Calculated properties

| crystal | space group | case | method | remark | result |
|---|---|---|---|---|---|
| monoclinic In3GaP4 | #8 | - | PBE | - | lowest Γ-point phonon frequency excluding acoustic modes (imaginary reported as negative) 53.34 cm-1 |
| monoclinic SnPtS4 | #10 | - | rev-vdW-DF2 | - | harmonic mean of the directional hole effective masses 0.441 m0 |
| SbInSe2Te | - | freestanding sheet, biaxial strain ε∥ = +2% | PET-OMAD-S (machine-learned potential) | - | strain energy 5.880 meV per atom; mean in-plane stress (σxx + σyy)/2 (negative in compression) 1.568 N/m |
| monoclinic ZrPtGe2Si2 | #5 | - | LDA | doubtful: it includes the strain energy of another functional's geometry | ΔEf -0.28 eV/atom |
| tetragonal MnPdNi6 | #123 | - | MACE-MPA-0 (machine-learned potential) | - | volume per atom 11.8 Å³ per atom |
| PdAuSn8 | C222 | +1.6% uniaxial strain along [010] | PBEsol | - | near-Fermi-level density of states (DOS, window half-width ≈ 0.2 eV) 0.400 states/eV per atom; strain energy 1.192 meV per atom; uniaxial stress σ (positive in tension) 0.843 GPa |
| rhombohedral bismuth manganite | #160 | - | AM05 | doubtful: it includes the strain energy of another functional's geometry | ΔEf -1.38 eV/atom |
| WMo3S8 | Imm2 | +1% biaxial strain in the (010) plane | vdW-DF-C09 | doubtful | average electron effective mass 0.62 m0 |
| hexagonal TiTaC2 | #187 | - | PBE | - | near-Fermi-level density of states (DOS, window half-width ≈ 0.2 eV) 0.291 states/eV per atom; average Fermi velocity 6.003 10⁵ m/s |
| TiPdSi | F222 | on the lattice of TiGeSi | r2SCAN | - | calculated band gap 0.00 eV |
| FePtNi6 | P4/mmm | +0.5% biaxial strain in the (110) plane | PBEsol | - | volume per atom 11.2 Å³ per atom |
| tetragonal YSc2BN4 | #119 | - | PBEsol | - | crystallographic density Dx 4.538 g/cm^3; mean NN distance 1.904 angstrom; a 4.644 angstrom; c-axis length 8.336 angstrom; mean B-site bond distance (CN = 6) 2.074 angstrom |
| InGaAl2N4 | P3m1 | +0.5% uniaxial strain along [1-100] | PBEsol | - | volume per atom 11.9 Å³ per atom |
| hexagonal VZrSe4 | #187 | at the lattice parameters of VReSe4 | rev-vdW-DF2 | - | mean NN distance 2.559 angstrom; mean Zr-site bond distance (CN = 6) 2.633 angstrom |
| orthorhombic Ni5Ga3 | #65 | +1% uniaxial deformation along [001] | r2SCAN | - | near-Fermi-level density of states (DOS, window half-width ≈ 0.2 eV) 0.471 states/eV per atom; strain energy 0.571 meV per atom; uniaxial stress σ (positive in tension) 1.523 GPa |
| cubic Te3MoO12 | #229 | - | PBE | doubtful: it includes the strain energy of another functional's geometry | ΔEf -0.64 eV/atom |